[HSE06 on r2SCAN geometries] an extra Na atom in organosilicate glass (SiCOH) with one methyl group to each Si, charge +1, Fermi level at mid-gap, mean over cells' lowest sites (remark: not checked against measurements; the glass is a bond-switching model): E_sol (ref. free Na atom) = -2.25 eV
[PBE0-D3(BJ)//ωB97X-D3(BJ)] the gas-phase dissociative electron attachment e⁻ + AlH(iBu) → Al(iBu) + H⁻ (remark: not checked against measurements): 0 K thermochemical limit for the reaction = 1.50 eV
[PBE0-D3(BJ)//ωB97X-D3(BJ)] gas-phase dissociative ionization e⁻ + SnMe(NMe2) → SnMe⁺ + NMe2 + 2 e⁻ (remark: not checked against measurements): 0 K thermochemical limit for the reaction = 9.39 eV
[DFT-r2SCAN] zinc oxide (ZnO), Ru interstitial (Ru_i) (remark: the spin is unsure; a lower state may be missing): unpaired electron number in the q = +4 state = 2, unpaired electron number in the q = +3 state = 1, unpaired electron number in the q = +2 state = 0.0, unpaired electron number in the q = +1 state = 3, unpaired electron number in the q = 0 state = 2
[RPBE//r2SCAN+rVV10] initially clean Al(100) after adsorption of 18.9 Cl atoms per nm², reaction Cl(g) → Cl(surface), cell area 1.27 nm² (remark: r2SCAN+rVV10 missed its lab check; a rebuilt layer, which a real surface needn't reach): integral reaction energy at this coverage, averaged from zero coverage = -3.01 eV
[ωB97M-V//r2SCAN+rVV10] SiH2(NHtBu)2 adsorbed on 4H-SiC(0001), with one OH on each top Si atom, not dissociated, surface concentration 0.56E14 cm-2 (remark: not checked against measurements; an idealized termination): ΔE_ads (negative means binding) = -0.77 eV
[binary-encounter-Bethe (BEB) theory on Hartree-Fock orbitals with an ωB97M-V threshold] gaseous ZnCl(acac), name: (acetylacetonato)chlorozinc (remark: not checked against measurements): peak electron-impact TICS = 18.4 Å², incident electron energy at maximum ionization cross section = 84 eV
[ωB97X-D3(BJ)] gaseous SiBrI⁻, doublet, anion of: bromoiodosilylene: Hirshfeld charge on Si = -0.27 e, Hirshfeld charge on Br = -0.35 e, Hirshfeld charge on I = -0.38 e, Hirshfeld spin density on Si = 0.82, Hirshfeld spin density on Br = 0.09, Hirshfeld spin density on I = 0.09